[r2SCAN] Mo substituting for Al at the (211) twin boundary in θ-CuAl2, A = 0.74 nm² per solute (remark: not checked against measurements): Rice-Wang change in cleavage work per impurity atom (negative when embrittling), impurity at its minimum-energy site on either cleaved surface = 0.68 eV, solute-induced change in work of separation, with the solute at its most stable site on either fracture surface = 0.15 J m⁻², FS segregation energy of the solute from a substitutional site in bulk CuAl2, minimum-energy site on either fracture surface (negative = bound) = -0.21 eV
[r2SCAN] Pt in the symmetric tilt Σ3(112)/[1-10] GB of fcc Cu, A = 0.63 nm² per solute (remark: only its sign was checked against measurements): Rice-Wang strengthening energy per solute atom (positive = strengthening, negative = embrittling), solute left at its as-cleaved site = 0.08 eV, ΔW_sep (solute at its as-cleaved surface site) = 0.02 J m⁻²
[RPBE] Nb in the symmetric tilt Σ3(112)/[1-10] GB of fcc Rh, A = 0.71 nm² per solute (remark: only its sign in r2SCAN was checked against measurements): Rice-Wang strengthening energy per solute atom (positive = strengthening, negative = embrittling), solute left at its as-cleaved site = 0.11 eV
[PBEsol] interfacial Mn in the Ir(111)/N-TaN(0001) coincidence interface (N-terminated TaN, WC structure type), one solute atom per 1.02 nm², with TaN strained 2.7% and 2.7% to fit a 16:13 surface-cell match at 13.9° rotation (remark: the same calculation in r2SCAN missed its lab check; an idealized interface, with no sites tried inside the TaN; the fracture surfaces are metastable): change in ideal work of separation per segregant atom, Rice-Wang thermodynamic model, segregant on the TaN fracture surface (negative if embrittling) = 0.59 eV
[r2SCAN] Ca in the Σ5 (001) twist grain boundary of BCC Mo, A = 0.99 nm² per solute (remark: only its sign was checked against measurements): Rice-Wang change in cleavage work per impurity atom (negative when embrittling), impurity at its minimum-energy site on either cleaved surface = -3.48 eV, solute-induced change in work of separation, with the solute at its most stable site on either fracture surface = -0.56 J m⁻²
[RPBE] C at the Σ3 (111)[1-10] symmetric tilt grain boundary in bcc Ta, one solute atom per 0.76 nm² (remark: only its sign in r2SCAN was checked against measurements): Rice-Wang change in cleavage work per impurity atom (negative when embrittling), impurity at its minimum-energy site on either cleaved surface = 0.71 eV
[PBEsol] Si on a Hf site at the (100) twin boundary of monoclinic HfO2, charge 0, GB area of 1.10 nm² per solute atom (remark: not checked against measurements): Rice-Wang change in cleavage work per impurity atom (negative when embrittling), impurity at its minimum-energy site on either cleaved surface = -1.34 eV
[RPBE] C_Si at the coincidence-site-lattice interface between Si-terminated CoSi2(111) and N-terminated wurtzite AlN(000-1), one solute atom per 1.10 nm², with AlN strained 0.7% and 0.7% to fit a 9:13 surface-cell match at 13.9° rotation (remark: the same calculation in r2SCAN missed its lab check; an idealized interface, with no sites tried inside the AlN; may depend strongly on the coverage; the conductor would break within itself first; includes a transfer of charge that parted faces wouldn't have): change in ideal work of separation per segregant atom, Rice-Wang thermodynamic model, segregant on the AlN fracture surface (negative if embrittling) = -2.29 eV
[r2SCAN] Mn in place of Al at the NiAl(110) / TaN(0001) (WC-type, Ta-terminated) coincidence interface, one solute atom per 1.51 nm², with TaN strained 1.5% and -0.6% to fit a 13:20 surface-cell match at 16.1° rotation (remark: this method missed its lab check; an idealized interface, with no sites tried inside the TaN; the host has moments that may be an artifact; the conductor would break within itself first): change in ideal work of separation per segregant atom, Rice-Wang thermodynamic model, segregant on the TaN fracture surface (negative if embrittling) = 1.88 eV, change in work of separation per unit area, solute on the TaN fracture surface = 0.20 J m⁻²
[r2SCAN] hydrogen segregated at the W(001)∥TiN(001) coincidence interface, one solute atom per 0.80 nm², with TiN strained -0.2% and -0.2% to fit a 8:9 surface-cell match at 45° rotation (remark: this method missed its lab check; an idealized interface, with no sites tried inside the TiN): Rice-Wang embrittlement energy per solute atom, signed negative for embrittlers and positive for cohesion enhancers, solute ending up on the W fracture surface = -0.74 eV, solute-induced change in work of separation, with the solute on the W side after fracture = -0.15 J m⁻²